Simulation summary

crystal	system	functional	remark	result
O vacancy with 2 added H atoms near the amorphous HfO2/amorphous In3GaZn2O8 interface	0.5 Å deep in a-In3GaZn2O8, measured from interface 2	HSE06	one site in one model; one charge is only metastable; the glass itself may hold the carrier; the passivant doesn't stay bonded at the defect; the defect moves or rebonds away from this site; its depth differs with its charge; this method missed its lab check	(+4/+2) charge transition level above the a-In3GaZn2O8 VBM 2.44 eV
oxygen-vacancy–nitrogen complex near the interface of an amorphous Al2O3 film on amorphous In3GaZn2O8	0.4 Å deep in a-Al2O3, measured from interface 1	TASK	one site in one model; the same calculation in HSE06 missed its lab check	(+2/+1) charge transition level above the a-In3GaZn2O8 VBM 0.43 eV; (+1/-1) charge transition level above the a-In3GaZn2O8 VBM 0.53 eV